First-principles data

Crystal & Symmetry & System & Functional & Remark & ²⁹Si Fermi contact term [MHz] & ²⁹Si anisotropic hyperfine parameter b (with A∥ = a + 2b) [MHz] \\
\hline
diamond cubic Si & Fd-3m & interstitial Fe next to interstitial H, charge 0, spin 3/2, about Cs symmetry, nucleus: Si with 4 Si at 2.34 to 2.42 Å and 1 Fe at 2.49 Å, 2.49 Å from the atom with the most spin & r2SCAN on HSE06 geometries & the isotropic part lacks core polarization & 2.66 & 1.34 \\